First-principles data

VWGe$_2$Si$_2$ in C2/m, monoclinic, at the lattice parameters of TaWGe$_2$Si$_2$; DFT-HSE06; calculated band gap: 0.00 eV
W in Pm-3n, +1% uniaxial strain along [110]; optB88-vdW; calculated band gap: 0.00 eV [observed: unstrained W (β, Pm-3n): band gap = 0 eV (a metal, no gap)]
InAl$_2$PAs$_2$ in P3m1, trigonal; DD-PBE0; calculated band gap: 1.47 eV
Sc$_3$RuLi$_2$ in P4/mmm, tetragonal; PBEsol+DMFT; calculated band gap: 0.00 eV
BeHg$_3$Te$_4$ in I$\bar{4}$2m, tetragonal; DFT (LDA) (remark: doubtful: the gap is so narrow that the bands may be crossed or inverted); calculated band gap: 0.11 eV
L12 FePd$_3$, under 2.5 GPa pressure; MS-PBEl; calculated band gap: 0.00 eV [observed: FePd3 (Pm-3m) at ambient pressure: band gap = 0 eV (a metal, no gap)]
WMo$_3$S$_8$ in P$\bar{6}$m2, hexagonal; HISS; calculated band gap: 1.41 eV
Sr$_2$OPo in P4/nmm, tetragonal; DFT-r2SCAN; calculated band gap: 2.26 eV
IrCuAl4 in P4/mcc; DFT (LDA); calculated band gap: 0.00 eV
PbGa$_2$S$_2$Se$_2$ in Cccm, orthorhombic; HSE12; calculated band gap: 3.19 eV
MgPtCuGa in F$\bar{4}$3m, cubic; HSE12s; calculated band gap: 0.00 eV
ZrS$_2$ (zirconium disulfide) in P6$_3$mc, hexagonal, +3.6% strain along [0001], no Poisson relaxation; DFT (LDA); calculated band gap: 1.03 eV [observed: unstrained ZrS2 (P-3m1): band gap = 1.7 eV]
La2BiO2 in I4/mmm, +3.38% shear strain between [001] and [100]; mBEEF; calculated band gap: 0.00 eV
SrB2C2 in I4/mcm; DFT-HSE06; calculated band gap: 0.86 eV
Mg$_3$BeO$_4$ in Cm, monoclinic; MS0; calculated band gap: 4.58 eV
In$_2$YSi$_2$ in I4/mmm, tetragonal; DFT-HSE06; calculated band gap: 0.00 eV